Task: estimate the PBEsol result for Li6AsO5Cl [F-43m] (+2.25% biaxial strain in the (001) plane, other dimensions held).
Answer: average nearest-neighbor distance ⟨d$_{NN}$⟩ 1.951 Å, minimum first-shell distance around Li 1.970 Å and largest Li–ligand distance in the first coordination shell 1.992 Å

Task: estimate the r2SCAN+rVV10 result for PbGe$_{3}$S$_{4}$ [Pm] (using the PbGe$_{3}$Se$_{4}$ cell parameters).
Answer: average nearest-neighbor distance ⟨d$_{NN}$⟩ 2.464 Å and average first-shell bond length around the S site 2.475 Å

Task: estimate the PBEsol result for Pb$_{2}$SiSe$_{4}$ [P2$_{1}$/c] ((001)-plane biaxial strain: +1.5%, cell clamped out of plane).
Answer: average nearest-neighbor distance ⟨d$_{NN}$⟩ 2.467 Å, minimum first-shell distance around Se 2.284 Å and largest Se–ligand distance in the first coordination shell 2.297 Å

Q: What does PBE give for Pt$_{6}$FeNi$_{7}$ [P4/mmm] (using the Mn$_{6}$FeNi$_{7}$ cell parameters)?
A: The average nearest-neighbor distance ⟨d$_{NN}$⟩ is 2.508 Å and the average first-shell bond length around the Pt site is 2.613 Å.

Q: What does PBE give for Ba$_{4}$SbNbS$_{8}$ [C2/m] (uniaxial [010] strain of -2.4%) (remark: doubtful: the k-mesh, or the interpolation on it, may be too coarse)?
A: The average nearest-neighbor distance ⟨d$_{NN}$⟩ is 2.672 Å, the minimum first-shell distance around Ba is 3.023 Å and the largest Ba–ligand distance in the first coordination shell is 3.589 Å.

Q: What does PBEsol give for W$_{2}$Rh$_{3}$Co$_{3}$ [Amm2] (uniaxially strained by +3% along [001], zero transverse strain)?
A: The average nearest-neighbor distance ⟨d$_{NN}$⟩ is 2.585 Å, the minimum first-shell distance around Co is 2.559 Å and the largest Co–ligand distance in the first coordination shell is 2.818 Å.

Q: What does PBEsol give for Ga2AlN3 [P63mc] (+2.25% shear strain between [0001] and [11-20])?
A: The average nearest-neighbor distance ⟨d$_{NN}$⟩ is 1.916 Å, the minimum first-shell distance around Al is 1.897 Å and the largest Al–ligand distance in the first coordination shell is 1.917 Å.

Q: What does PBEsol give for LaSb$_{5}$O$_{12}$ [R$\bar{3}$m] ((0001)-plane biaxial strain: +1.5%, cell clamped out of plane)?
A: The average nearest-neighbor distance ⟨d$_{NN}$⟩ is 2.036 Å, the minimum first-shell distance around O is 1.989 Å and the largest O–ligand distance in the first coordination shell is 2.008 Å.

Q: What does PBE give for FeB-type YNi [Pnma] (+1.12% shear deformation between [010] and [001])?
A: The average nearest-neighbor distance ⟨d$_{NN}$⟩ is 2.698 Å, the minimum first-shell distance around Y is 2.885 Å and the largest Y–ligand distance in the first coordination shell is 2.983 Å.

Task: estimate the PBEsol result for Li8ZrO6 [R-3] (+3.6% shear strain between [11-20] and [1-100]).
Answer: average nearest-neighbor distance ⟨d$_{NN}$⟩ 1.925 Å, minimum first-shell distance around Li 1.859 Å and largest Li–ligand distance in the first coordination shell 2.646 Å

Q: What does PBE give for Hf3NbTi2C6 [C2/m] (+1% biaxial strain in the (001) plane, other dimensions held)?
A: The average nearest-neighbor distance ⟨d$_{NN}$⟩ is 2.254 Å, the minimum first-shell distance around Ti is 2.221 Å and the largest Ti–ligand distance in the first coordination shell is 2.259 Å.

Task: estimate the rev-vdW-DF2 result for MoSeTe [P-6m2] (+3.6% biaxial strain in the (0001) plane, other dimensions held).
Answer: average nearest-neighbor distance ⟨d$_{NN}$⟩ 2.666 Å, minimum first-shell distance around Se 2.599 Å and largest Se–ligand distance in the first coordination shell 2.599 Å

Task: estimate the rev-vdW-DF2 result for FeNiCl$_{4}$ [C2/m] (uniaxially strained by +1.6% along [010], zero transverse strain).
Answer: average nearest-neighbor distance ⟨d$_{NN}$⟩ 2.410 Å, minimum first-shell distance around Cl 2.402 Å and largest Cl–ligand distance in the first coordination shell 2.458 Å

Q: What does PBEsol give for Ta$_{3}$SiC$_{4}$ [P$\bar{4}$3m] (+0.75% shear deformation between [001] and [110])?
A: The average nearest-neighbor distance ⟨d$_{NN}$⟩ is 1.975 Å, the minimum first-shell distance around Ta is 2.079 Å and the largest Ta–ligand distance in the first coordination shell is 2.084 Å.

Q: What does PBEsol give for NaCu$_{2}$ [Fd$\bar{3}$m] (using the NaPt$_{2}$ cell parameters)?
A: The average nearest-neighbor distance ⟨d$_{NN}$⟩ is 2.796 Å and the ⟨d⟩ from the Cu site to its 6 NNs is 2.644 Å.

Task: estimate the PBE result for GeSi$_{4}$C$_{5}$ [Cm] (using the SnSi$_{4}$C$_{5}$ cell parameters).
Answer: average nearest-neighbor distance ⟨d$_{NN}$⟩ 1.939 Å and ⟨d⟩ from the Ge site to its 4 NNs 2.019 Å